Simulation summary

## SrBiFeZrO6 (space group R3)
DFT (PBEsol) results
remark: not the ground state
shear modulus (Hill average): 56.54 GPa
Young's modulus (Hill average): 148.1 GPa
elastic constant C11: 239.8 GPa
elastic constant C12: 127.3 GPa
elastic constant C13: 72.24 GPa
elastic constant C33: 174.5 GPa

## CoNiSn (space group P-62m)
MACE-MPA-0 (machine-learned potential) results
shear modulus (Hill average): 37.86 GPa
Young's modulus (Hill average): 104.2 GPa
elastic constant C11: 203.5 GPa
elastic constant C12: 145.2 GPa
elastic constant C13: 102.6 GPa
elastic constant C33: 171.6 GPa

## ZrSn2S4Se2 (space group Cm)
PET-OMat-S+D3(BJ) (machine-learned potential) results
shear modulus (Hill average): 17.28 GPa
Young's modulus (Hill average): 43.75 GPa
Poisson's ratio (Hill average): 0.266

## Hf3VFe4 (space group P4/mmm)
DFT (PBEsol) results
shear modulus (Hill average): 71.02 GPa
Young's modulus (Hill average): 189.6 GPa
elastic constant C11: 329.7 GPa
elastic constant C12: 105.2 GPa
elastic constant C13: 139.1 GPa
elastic constant C33: 299.2 GPa

## Mo3Al4 (space group I4/mmm)
PET-OMAD-S (machine-learned potential) results
shear modulus (Hill average): 43.80 GPa
Young's modulus (Hill average): 120.2 GPa
elastic constant C11: 179.4 GPa
elastic constant C12: 172.4 GPa
elastic constant C13: 123.0 GPa
elastic constant C33: 215.1 GPa

## NbMo2Pt2Ge6 (space group Cm)
PET-OMat-S (machine-learned potential) results
shear modulus (Hill average): 45.81 GPa
Young's modulus (Hill average): 123.8 GPa
Poisson's ratio (Hill average): 0.351
longitudinal speed of sound in a polycrystal: 4.387 km/s
transverse speed of sound in a polycrystal: 2.102 km/s
elastic Debye temperature: 278.3 K

## AuCoS2 (space group R-3m)
DFT-LDA results
shear modulus (Hill average): 38.57 GPa
Young's modulus (Hill average): 105.8 GPa
elastic constant C11: 178.0 GPa
elastic constant C12: 83.53 GPa
elastic constant C13: 105.0 GPa

## V5Ga2C3 (space group R-3m)
PET-OMat-S (machine-learned potential) results
shear modulus (Hill average): 123.4 GPa
Young's modulus (Hill average): 299.0 GPa
elastic constant C11: 325.0 GPa
elastic constant C12: 77.12 GPa
elastic constant C13: 115.3 GPa
elastic constant C33: 288.1 GPa

## KAg3ZnC6N6 (space group P312)
SevenNet-0 (machine-learned potential) results
shear modulus (Hill average): 5.15 GPa
Young's modulus (Hill average): 14.49 GPa
elastic constant C11: 23.80 GPa
elastic constant C12: 16.86 GPa
elastic constant C13: 37.72 GPa
elastic constant C33: 104.7 GPa

## Rb2AgCl (space group Cmcm)
r2SCAN meta-GGA results
shear modulus (Hill average): 6.69 GPa
Young's modulus (Hill average): 17.05 GPa
Poisson's ratio (Hill average): 0.274
longitudinal speed of sound in a polycrystal: 2.526 km/s
transverse speed of sound in a polycrystal: 1.410 km/s
elastic Debye temperature: 138.1 K

## Mn3Fe2IrSi6 (space group C2/m)
SevenNet-0 (machine-learned potential) results
shear modulus (Hill average): 48.61 GPa
Young's modulus (Hill average): 136.0 GPa
Poisson's ratio (Hill average): 0.399
longitudinal speed of sound in a polycrystal: 6.132 km/s
transverse speed of sound in a polycrystal: 2.511 km/s
elastic Debye temperature: 375.6 K

## Na2LaScTe4 (space group P2/m), on the lattice of Na2YScTe4
PET-OMat-S (machine-learned potential) results
shear modulus (Hill average): 18.16 GPa
Young's modulus (Hill average): 46.67 GPa
Poisson's ratio (Hill average): 0.285
longitudinal speed of sound in a polycrystal: 3.479 km/s
transverse speed of sound in a polycrystal: 1.908 km/s
elastic Debye temperature: 202.1 K